First-principles data

Crystal, System, Theory, Remark, Result
*Ru(CO)₄ + *O → *Ru(CO)₃ + *CO₂ on Ru(0001), -, RPBE//rev-vdW-DF2, this method puts whole depositions too far uphill, reaction energy with each species adsorbed separately 0.77 eV
bare (110) face of molybdenum, "reaction [C5H7O2]* + Mo(PhEt)2 → [C5H7O2]Mo(PhEt)* + PhEt (Mo(PhEt)2 = bis(ethylbenzene)molybdenum) at a full inhibitor layer of acetylacetone (enol) (bound by Hacac → C5H7O2* + ½ H2; 3.3 per nm²), less one molecule per cell,, lateral cell area: 1.54 nm²", rev-vdW-DF2//r2SCAN+rVV10, not checked against measurements; a spectator ligand has slipped on or left its metal, ΔEr for forming the adsorbed products from the non-interacting reactants -0.29 eV
"SiOCH, modeled as methylated amorphous SiO₂ with 2.8 Si-CH₃ and 1.4 OH per nm²", "reaction benzaldehyde → C7H6O(CH3)* (in which the surface's Si-C bond parts, with what it took from the surface in brackets), lateral cell area: 1.45 nm²", rev-vdW-DF2//r2SCAN+rVV10, not checked against measurements; one patch of a glass that a learned potential made; the slab may have a lower form, ΔEr for forming the adsorbed products from the non-interacting reactants -1.51 eV
(0001) surface of β-Si₃N₄ with 6.0 OH and 6.0 NH groups per square nanometre, "reaction N-H* + Hf(OtBu)4 → N-Hf(OtBu)3* + tBuOH (Hf(OtBu)4 = tetrakis(tert-butoxo)hafnium), lateral cell area: 1.50 nm²", rev-vdW-DF2//r2SCAN+rVV10, not checked against measurements; the slab has a lower form, "ΔE, separated reactants → separated products -0.04 eV"
reaction cyclo[C(CF3)CHC(CF3)OSiHO]* → SiHOC(CF3)(CHC(CF3)(O))* on Ir(211), -, optB88-vdW//rev-vdW-DF2, not checked against measurements, reaction energy with each species adsorbed separately 0.62 eV
bare (111) face of copper, "reaction [C5H7O2]* + Zr(NMe2)4 → NMe2* + [C5H7O2]Zr(NMe2)3* (Zr(NMe2)4 = tetrakis(dimethylamido)zirconium) at a full inhibitor layer of acetylacetone (enol) (bound by Hacac → C5H7O2* + ½ H2; 2.7 per nm²), lateral cell area: 1.48 nm²", optB88-vdW//r2SCAN+rVV10, "not checked against measurements; a product has no bond to the surface, and might desorb", ΔEr for forming the adsorbed products from the non-interacting reactants -1.92 eV